Simulation summary

We ran r²SCAN on trigonal CaZnSnF6 (calcium zinc tin fluoride) [P312] and found that its magnitude of CQ(Zn) is 2.13 MHz, its Zn NQR frequency ν_NQR (highest line) is 0.640 MHz, its tin electric field gradient (Vzz) is -0.167 ×10²¹ V/m², its (Vxx − Vyy)/Vzz at the Sn site is 0.00, its fluorine electric field gradient (Vzz) is 6.00 ×10²¹ V/m² and its (Vxx − Vyy)/Vzz at the F site is 0.64. When rhombohedral NbTe2 (niobium telluride) [R-3m] is calculated with r2SCAN+rVV10, the ⟨q_Bader⟩(Nb) is 1.21 e and the ⟨q_Bader⟩(Te) is -0.60 e. When triclinic MgCrVP2O10H2 [P-1] is calculated with r2SCAN+U, the magnesium electric field gradient (Vzz) is -0.86 ×10²¹ V/m², the (Vxx − Vyy)/Vzz at the Mg site is 0.45, the magnitude of CQ(Mg) is 4.12 MHz, the Mg NQR frequency ν_NQR (highest line) is 1.19 MHz, the chromium electric field gradient (Vzz) is -1.21 ×10²¹ V/m² and the (Vxx − Vyy)/Vzz at the Cr site is 0.96. We ran r²SCAN on InV4Se8 [F-43m] and found that its rate of change of the band gap with pressure is -56.2 meV/GPa, its calculated volume deformation potential of the band gap aV is 3.26 eV, its calculated direct band gap deformation potential ∂Eg,dir/∂ln V is 0.72 eV, its d(log moment)/d(log volume) is 0.33 and its bulk modulus B is 58.0 GPa. We ran r2SCAN+rVV10 on triclinic C13H12Cl2N2OZn [P-1] and found that its number of electrons in occupied 2p states per C atom is 2.7, its occupied C 2p band centre relative to the VBM is -4.78 eV, its number of electrons in occupied 2p states per O atom is 4.1, its occupied O 2p band centre relative to the VBM is -4.70 eV, its number of electrons in occupied 3p states per Cl atom is 5.7 and its occupied Cl 3p band centre relative to the VBM is -1.36 eV. We ran HSE06 on monoclinic Ra2CuCl6 (radium copper chloride) [P2_1/c] and found that its magnitude of the largest Cu magnetic moment within atomic spheres is 0.67 μB. We ran r²SCAN on monoclinic BeAcBrF4 [C2/m] and found that its number of electrons in occupied 6d states per Ac atom is 0.9, its occupied Ac 6d band centre relative to the VBM is -4.36 eV, its number of electrons in occupied 5f states per Ac atom is 0.4, its occupied Ac 5f band centre relative to the VBM is -3.95 eV, its number of electrons in occupied 4p states per Br atom is 5.3 and its occupied Br 4p band centre relative to the VBM is -1.27 eV. When Sr2RhPdH6 [I4/mmm] is calculated with r²SCAN, the unscreened plasma energy of the conduction electrons is 4.17 eV, the lowest of the three principal unscreened plasma energies is 3.02 eV, the position of the lowest plasmon resonance is 2.73 eV, the threshold photon energy ħω_ib for interband absorption is 0.74 eV, the transparency window width above the plasmon energy is 0.00 eV and the plasmonic FOM (−Re ε/Im ε) at 633 nm is 1.3. We ran r2SCAN shifted to the HSE06 gap on orthorhombic EuHfS3 (europium hafnium sulfide) [Pnma] and found that its refractive index na at 589 nm is 2.27, its refractive index along the b axis at 589 nm is 2.32 and its n (E ∥ c, λ = 589 nm) is 2.54. We ran r2SCAN + SOC on HgGe2S4 [I4/m] and found that its energy separation of the spin-split valence bands is 0.00 meV, its valence-band spin-splitting coefficient α is 0.00 eV Å, its magnitude of the conduction-band spin splitting is 0.00 meV and its conduction-band spin-splitting coefficient α is 0.00 eV Å. When tetragonal CaLa2Mg intermetallic [P4mm] is calculated with r²SCAN, the ⟨q_Bader⟩(Ca) is 1.08 e, the ⟨q_Bader⟩(La) is -0.04 e and the ⟨q_Bader⟩(Mg) is -1.00 e. We ran r²SCAN on Y2CoAl3 [R-3m] and found that its bulk resistivity times mean free path along the axis where the product is largest is 26.7 ×10⁻¹⁶ Ω m². When tetragonal HfRh5Al4 intermetallic [P4/mmm] is calculated with r²SCAN, the total DOS at the Fermi energy calculated with SOC is 0.24 per eV per atom and the cohesion energy calculated with SO coupling is 5.77 eV per atom. We ran r²SCAN on tetragonal TaNi6Zn intermetallic [P4/mmm] and found that its d(log moment)/d(log volume) is 1.22 and its bulk modulus B is 218 GPa. When tetragonal La2MnIr4P3 (lanthanum manganese iridium phosphide) [P-4m2] is calculated with r²SCAN, the B0 is 180 GPa. We ran r²SCAN on tetragonal Sr2ZrPd3Sb4 (strontium zirconium palladium antimonide) [P-4m2] and found that its imaginary part of the interband dielectric function at 3 eV is 11 and its imaginary part of the interband dielectric function at 5 eV is 8.6. We ran r2SCAN+rVV10 on tetragonal LiTlI4 (lithium thallium iodide) [I-4] and found that its E_hull is 49 meV atom⁻¹, its crystal binding energy relative to isolated atoms is 2.29 eV per atom, its ρ is 4.99 g/cm^3 and its formation energy per atom including spin-orbit coupling is -0.655 eV per atom. We ran r2SCAN+rVV10 on triclinic Sn3Bi8 intermetallic [P-1] and found that its mean atomic volume is 32 Å³ per atom. We ran r²SCAN on Li2YScSe4 [P2/m] and found that its calculated E_gap is 1.7 eV. We ran r²SCAN on tetragonal CrFe3Pt12 intermetallic [P4/mmm] and found that its ⟨q_Bader⟩(Cr) is 1.17 e, its ⟨q_Bader⟩(Fe) is 1.05 e and its ⟨q_Bader⟩(Pt) is -0.36 e. When cubic Ru2InSn intermetallic [Fm-3m] is calculated with r²SCAN, the optical dielectric constant (real part, 633 nm) is 8.4 and the dielectric loss factor ε″ at 633 nm wavelength is 19. When tetragonal InNa2BS4 [I-4] is calculated with r²SCAN, the effective mass of electrons is 0.38 m_0. When monoclinic Pd4GaBi5 intermetallic [C2/m] is calculated with r²SCAN, the imaginary part of the interband dielectric function at 0.5 eV is 74, the imaginary part of the interband dielectric function at 0.75 eV is 51, the imaginary part of the interband dielectric function at 1 eV is 43, the imaginary part of the interband dielectric function at 1.25 eV is 35, the imaginary part of the interband dielectric function at 1.5 eV is 30 and the imaginary part of the interband dielectric function at 2 eV is 23. When monoclinic URbO3Cl [P2_1/m] is calculated with HSE06, the calculated E_gap is 3.8 eV.